Calculated properties

Compound; System; Theory; Remark; Result
SiO2 (amorphous, OH surface density 4.1/nm²); etch step (*O)3SiF + MeOH(g) → (*O)2SiF(OCH3) + *OH (MeOH breaking the Si-O back bond), fourfold-coordinated Si, initially 1.58 Å from F and 1.60/1.61/1.63 Å from its O neighbors, 1.63 Å bond dissociates, 1.45 nm² simulation cell; transition-state theory on RPBE//r²SCAN+rVV10; "r2SCAN+rVV10 missed its lab check on barriers; one patch of a glass that a learned potential made; one site of one small amorphous model; the reference surface relaxed to a lower form; the surface is metastable, as it has a lower form"; "log10 of the rate of crossing the barrier in s⁻¹ (from the gas at 1 Torr, per free site, 25 °C) -21.1; log10 of the rate of crossing the barrier in s⁻¹ (from the gas at 1 Torr, per free site, 250 °C) -11.5; log10 of the rate of crossing the barrier in s⁻¹ (from the gas at 1 Torr, per free site, 600 °C) -6.3"
Si(100)-(2×1), with one H on each dimer atom; "etch step (*Si)2(*SiH)SiF + HF(g) → (*Si)(*SiH)SiF2 + *SiH (HF breaking the Si-Si back bond; biaxially strained by -2%), 1.14 nm² cell"; transition-state theory on rev-vdW-DF2//r²SCAN+rVV10; r2SCAN+rVV10 missed its lab check on barriers; "log10 of the rate of crossing the barrier in s⁻¹ (from the gas at 1 Torr, per free site, 25 °C) -15.3; log10 of the rate of crossing the barrier in s⁻¹ (from the gas at 1 Torr, per free site, 250 °C) -7.4; log10 of the rate of crossing the barrier in s⁻¹ (from the gas at 1 Torr, per free site, 600 °C) -3.1; log10 of the rate constant of crossing the barrier in s⁻¹ (from the adsorbed state, 25 °C) -10.7; log10 of the rate constant of crossing the barrier in s⁻¹ (from the adsorbed state, 250 °C) -0.7; log10 of the rate constant of crossing the barrier in s⁻¹ (from the adsorbed state, 600 °C) 4.6"
Ge(100)-(2×1), with one Cl on each dimer atom; etch step (*Ge)2(*GeCl)GeCl + H2O(g) → (*Ge)2GeCl(OH) + *GeHCl (H2O breaking the Ge-Ge dimer bond), 1.28 nm² cell; transition-state theory on HSE06-D3(BJ)//r²SCAN+rVV10 with a ωB97M-V cluster correction; r2SCAN+rVV10 missed its lab check on barriers; "log10 of the rate of crossing the barrier in s⁻¹ (from the gas at 1 Torr, per free site, 25 °C) -13.9; log10 of the rate of crossing the barrier in s⁻¹ (from the gas at 1 Torr, per free site, 250 °C) -7.2; log10 of the rate of crossing the barrier in s⁻¹ (from the gas at 1 Torr, per free site, 600 °C) -3.5; log10 of the rate constant of crossing the barrier in s⁻¹ (from the adsorbed state, 25 °C) -8.9; log10 of the rate constant of crossing the barrier in s⁻¹ (from the adsorbed state, 250 °C) -0.1; log10 of the rate constant of crossing the barrier in s⁻¹ (from the adsorbed state, 600 °C) 4.6"
clean Ge(001)-(2×1) surface; "reaction SiH2Cl2(g) → SiHCl2* + H* (dissociative adsorption; SiHCl2 goes to the Ge atom and H to the Si atom) at the two atoms of one dimer (bare Ge and bare Si), A = 2.56 nm² per surface cell"; transition-state theory on HSE06-D3(BJ)//r²SCAN+rVV10; r2SCAN+rVV10 missed its lab check on barriers; "log10 of the rate of crossing the barrier in s⁻¹ (from the gas at 1 Torr, per free site, 300 °C) 2.2; log10 of the rate of crossing the barrier in s⁻¹ (from the gas at 1 Torr, per free site, 400 °C) 2.2; log10 of the rate of crossing the barrier in s⁻¹ (from the gas at 1 Torr, per free site, 500 °C) 2.1; log10 of the rate constant of crossing the barrier in s⁻¹ (from the adsorbed state, 300 °C) 7.6; log10 of the rate constant of crossing the barrier in s⁻¹ (from the adsorbed state, 400 °C) 8.3; log10 of the rate constant of crossing the barrier in s⁻¹ (from the adsorbed state, 500 °C) 8.8"
bare (100) facet of NiO; "etch step *Ni + *OH + HBr(g) → *Ni-Br + H2O(g) (HBr turning OH into H2O; once the site has reacted with 1 HBr), surface area of 1.38 nm² per cell"; transition-state theory on HSE06-D3(BJ)//r²SCAN+rVV10; "not checked against measurements; a barrierless path may exist; no Hubbard U"; "log10 of the rate of crossing the barrier in s⁻¹ (from the gas at 1 Torr, per free site, 250 °C) 2.1; log10 of the rate of crossing the barrier in s⁻¹ (from the gas at 1 Torr, per free site, 600 °C) 2.5; log10 of the rate constant of crossing the barrier in s⁻¹ (from the adsorbed state, 25 °C) 0.2; log10 of the rate constant of crossing the barrier in s⁻¹ (from the adsorbed state, 250 °C) 5.7; log10 of the rate constant of crossing the barrier in s⁻¹ (from the adsorbed state, 600 °C) 8.6"
SnF4 (001) surface; ligand transfer F* + SiCl2(CH3)2 → Cl* + SiFCl(CH3)2, which hands Cl to a top Sn atom (originally bonded to 6 F), surface area of 1.65 nm² per cell; transition-state theory on RPBE//r²SCAN+rVV10; "r2SCAN+rVV10 missed its lab check on barriers; a higher saddle may lie on the way"; "log10 of the rate of crossing the barrier in s⁻¹ (from the gas at 1 Torr, per free site, 150 °C) -17.7; log10 of the rate of crossing the barrier in s⁻¹ (from the gas at 1 Torr, per free site, 250 °C) -14.3; log10 of the rate of crossing the barrier in s⁻¹ (from the gas at 1 Torr, per free site, 350 °C) -12.1"
otherwise H-terminated Si0.25Ge0.75(001)-(2×1); reaction Ge2H6(g) → GeH3* + GeH3* (dissociative adsorption) at the two atoms of one dimer (bare Si and bare Si), A = 2.51 nm² per surface cell; transition-state theory on RPBE//r²SCAN+rVV10; "r2SCAN+rVV10 missed its lab check on barriers; a lower path may exist; one random arrangement of the alloy"; "log10 of the rate of crossing the barrier in s⁻¹ (from the gas at 1 Torr, per free site, 300 °C) -4.9; log10 of the rate of crossing the barrier in s⁻¹ (from the gas at 1 Torr, per free site, 400 °C) -3.9; log10 of the rate of crossing the barrier in s⁻¹ (from the gas at 1 Torr, per free site, 500 °C) -3.2"
β-Si3N4(0001) surface with 6.0 NH2 groups and 6.0 NH groups per nm²; etch step (*N)2(*NH)Si(SH) + HF(g) → (*N)2(*NH)SiF + H2S(g) (HF replacing SH), simulation cell of 1.50 nm²; transition-state theory on r²SCAN+rVV10; this method missed its lab check on barriers; "log10 of the rate of crossing the barrier in s⁻¹ (from the gas at 1 Torr, per free site, 25 °C) -20.0; log10 of the rate of crossing the barrier in s⁻¹ (from the gas at 1 Torr, per free site, 250 °C) -10.3; log10 of the rate of crossing the barrier in s⁻¹ (from the gas at 1 Torr, per free site, 600 °C) -5.1; log10 of the rate constant of crossing the barrier in s⁻¹ (from the adsorbed state, 25 °C) -18.4; log10 of the rate constant of crossing the barrier in s⁻¹ (from the adsorbed state, 250 °C) -5.3; log10 of the rate constant of crossing the barrier in s⁻¹ (from the adsorbed state, 600 °C) 1.6"
clean Si0.75Ge0.25(001)-2×1; reaction Si2H6(g) → Si2H5* + H* (dissociative adsorption) at the two atoms of one dimer (bare Si and bare Si), 2.41 nm² cell; transition-state theory on rev-vdW-DF2//r²SCAN+rVV10; "r2SCAN+rVV10 missed its lab check on barriers; one random arrangement of the alloy"; "log10 of the rate of crossing the barrier in s⁻¹ (from the gas at 1 Torr, per free site, 400 °C) 3.0; log10 of the rate of crossing the barrier in s⁻¹ (from the gas at 1 Torr, per free site, 600 °C) 2.6; log10 of the rate of crossing the barrier in s⁻¹ (from the gas at 1 Torr, per free site, 800 °C) 2.4; log10 of the rate of crossing the barrier in s⁻¹ (from the gas at 1 Torr, per free site, 1000 °C) 2.3; log10 of the rate constant of crossing the barrier in s⁻¹ (from the adsorbed state, 400 °C) 9.7; log10 of the rate constant of crossing the barrier in s⁻¹ (from the adsorbed state, 600 °C) 10.1"